Computed values

With LDA (VWN), we obtain for CsBaP (space group P4/nmm, #129) (remark: doubtful) a mh* (harmonic average over directions) of 1.033 m_0.
With r²SCAN+D3(BJ)-ATM, we obtain for C₂N₂S₂Se (space group Pnma, #62) (+3.6% biaxial strain in the (001) plane) a mh* (harmonic average over directions) of 2.607 m_0, a strain energy of 2.614 meV per atom and a mean in-plane stress σ∥ (positive = tensile) of 0.593 GPa.
Calculations on nitrogen dioxide (space group P1̄, #2) (at 3 GPa) with HSE06+D3 (remark: doubtful) yield a mh* (harmonic average over directions) of 1.381 m_0.
Calculations on Ag2Li2TiS4 (space group Cm) with r2SCAN meta-GGA yield a mh* (harmonic average over directions) of 2.369 m_0.
Calculations on CdI2-type hafnium diselenide (+3% uniaxial strain along [0001]) with GLLB-SC yield a mh* (harmonic average over directions) of 0.299 m_0.
Calculations on ordered Zr₀.₇₅Ti₀.₂₅O₂ (space group P4̄3m, #215) (+2.4% biaxial strain in the (001) plane) with DFT (PBEsol) (remark: doubtful: two programs disagree under PBEsol) yield a mh* (harmonic average over directions) of 1.841 m_0.
Calculations on TeI4 (space group I41/amd) (+2.25% uniaxial strain along [001], other dimensions held) with r²SCAN+D3(BJ) (remark: doubtful) yield a mh* (harmonic average over directions) of 1.382 m_0.
Calculations on Cs₄Sr₂Cl₄IBr₃ (space group Amm2, #38) with r2SCAN meta-GGA (remark: doubtful) yield a mh* (harmonic average over directions) of 2.264 m_0.
Calculations on K₃SbO₄ (space group P4̄3n, #218) (-3% biaxial strain in the (001) plane) with r2SCAN meta-GGA (remark: doubtful) yield a mh* (harmonic average over directions) of 4.869 m_0.
Calculations on SrGeTe2 (space group P4/mmm) with r2SCAN meta-GGA (remark: doubtful) yield a mh* (harmonic average over directions) of 0.150 m_0.
Calculations on HfSSe (space group C2/m, #12) (at 1.5 GPa) with vdW-DF2 yield a mh* (harmonic average over directions) of 0.508 m_0.
Calculations on ordered SnS₀.₅Se₁.₅ (space group P1̄, #2) with r²SCAN+D3(BJ) (remark: doubtful) yield a mh* (harmonic average over directions) of 1.134 m_0.
With HSE06+D3(BJ), we obtain for C5H13N3O3 (space group P-1) (remark: doubtful) a mh* (harmonic average over directions) of 9.221 m_0.
With r2SCAN meta-GGA, we obtain for RbSbTe2 (space group R3m) a mh* (harmonic average over directions) of 1.023 m_0, a GH of 15.43 GPa, a VRH Young's modulus of 39.08 GPa, an elastic constant C11 of 47.25 GPa and an elastic constant C12 of 17.63 GPa.
Calculations on B₂S₂O₉ (space group C2, #5) (+0.5% biaxial strain in the (001) plane) with rev-vdW-DF2 (remark: doubtful) yield a mh* (harmonic average over directions) of 2.780 m_0.
With PBEsol+D3(BJ), we obtain for ZnGaAlS₄ (space group I4̄, #82) a mh* (harmonic average over directions) of 0.730 m_0.
Calculations on CuAu-type In₀.₅Ga₀.₅P with DFT (PBEsol) yield a mh* (harmonic average over directions) of 0.161 m_0.
Calculations on Cu₂HgTiS₄ (space group I4̄2m, #121) with DFT (PBEsol) (remark: doubtful) yield a mh* (harmonic average over directions) of 0.813 m_0.
With DFT-LDA, we obtain for 2H-tungsten telluride (at 3 GPa) a mh* (harmonic average over directions) of 1.235 m_0 and an optical transition energy (median) of 3.305 eV.
With DFT (PBEsol), we obtain for NaCuCdS₂ (space group P3m1, #156) (at 4.5 GPa) (remark: doubtful) a mh* (harmonic average over directions) of 0.264 m_0.
With DFT (PBEsol), we obtain for LiCa2AgCl6 (space group R3) (remark: doubtful) a mh* (harmonic average over directions) of 3.477 m_0.
Calculations on C₃H₁₂AlN (space group R3m, #160) (at 3 GPa) with optB88-vdW (remark: doubtful) yield a mh* (harmonic average over directions) of 2.410 m_0.
Calculations on CaSi₂O₅ (space group C2/c, #15) (on the lattice of CaGe2O5) with DFT (PBEsol) (remark: doubtful) yield a mh* (harmonic average over directions) of 2.536 m_0.
Calculations on carbon dioxide (space group R3̄c, #167) (at 1 GPa) with r²SCAN+D3(BJ) (remark: doubtful) yield a mh* (harmonic average over directions) of 4.154 m_0.
Calculations on Ba₂CN₂H₂ (space group P3̄m1, #164) with HSE06 hybrid DFT (remark: doubtful: two programs disagree under PBEsol) yield a mh* (harmonic average over directions) of 1.328 m_0.
With DFT (PBEsol), we obtain for ordered Mg₀.₄Zn₀.₆O (space group Imm2, #44) (-4.5% biaxial strain in the (001) plane) (remark: doubtful) a mh* (harmonic average over directions) of 0.784 m_0.
Calculations on SnHgS2 (space group P-3m1) with r2SCAN meta-GGA yield a mh* (harmonic average over directions) of 0.531 m_0, a GH of 13.58 GPa, a VRH Young's modulus of 33.98 GPa, an elastic constant C11 of 88.43 GPa and an elastic constant C12 of 24.01 GPa.
Calculations on Na₃Ba₃As₂Bi (space group P6̄2m, #189) (at 3 GPa) with BEEF-vdW yield a mh* (harmonic average over directions) of 0.272 m_0.
With DFT-LDA, we obtain for nitrogen (space group C2/c, #15) (at 4 GPa) a mh* (harmonic average over directions) of 3.193 m_0.
With r²SCAN+D3(BJ), we obtain for SeO2 (space group P212121) (+2.4% shear strain between [100] and [001]) (remark: doubtful) a mh* (harmonic average over directions) of 4.565 m_0.
Calculations on Au₂AlInS₄ (space group P222₁, #17) with MGGAC yield a mh* (harmonic average over directions) of 1.120 m_0.
With r2SCAN meta-GGA, we obtain for LiGeN (space group Pnma, #62) (remark: doubtful) a mh* (harmonic average over directions) of 1.287 m_0.